Computed values

| formula | space group | case | functional | result | lab value |
|---|---|---|---|---|---|
| MnReF6 (manganese rhenium fluoride) | C2/m, No. 12 | - | r2SCAN+U | maximum magnetic moment on an individual atom 4.26 μB; magnetic polarization J 0.19 T | - |
| V3Fe3BeB2 | P-62m | - | GGA-PBE | ρ 6.65 g/cm^3; E_compound − E_competing phases 34 meV atom⁻¹; cohesive energy of the solid 5.69 eV/atom; DOS(EF) 0.55 per eV per atom | - |
| platinum hydride | F-43m, No. 216 | - | r²SCAN | net spin moment 0.00 μB/atom | - |
| Li3BAs2Se8 | P-4 | - | r²SCAN | optical dielectric constant calculated with r2SCAN 7.45 | - |
| TlNbO4 | C2/c | - | r2SCAN+rVV10 | incompressibility 136 GPa | - |
| CuTa(BO3)2 | R-3, No. 148 | - | r²SCAN | net spin moment 0.00 μB/atom | - |
| ThPtGe | P63mc | compare: mixture | GGA-PBE | band-gap energy calculated with the Perdew–Burke–Ernzerhof functional 0.00 eV | - |
| CoMn2Fe3O8 (cobalt manganese iron oxide) | R-3m, No. 166 | - | r²SCAN | ΔHf -1.72 eV/atom | - |
| RbMoF3 (rubidium molybdenum fluoride) | I4/mmm, No. 139 | - | GGA-PBE | volume 19.2 A^3/atom | - |
| Ce2U5O13 (cerium uranium oxide) | C2, No. 5 | - | r2SCAN+U | ρ 9.41 g/cm^3; E_compound − E_competing phases 39 meV atom⁻¹ | - |
| Li2PtPb | F-43m | - | r²SCAN | ρ 10.27 g/cm^3; E_compound − E_competing phases -39 meV atom⁻¹; cohesive energy of the solid 3.43 eV/atom; DOS(EF) 0.33 per eV per atom | - |
| YIG | Ia-3d, No. 230 | transition: Curie | r2SCAN+U linear response | mean-field TC from linear-response exchange parameters 700 K; Curie-Weiss temperature from linear response -787 K; spin wave stiffness coefficient calculated by the linear-response method 627 meV Å² | Y3Fe5O12 (amorphous): Curie-Weiss temperature -500 K (roller-quenched flakes, under 3% crystalline, magnetic susceptibility) |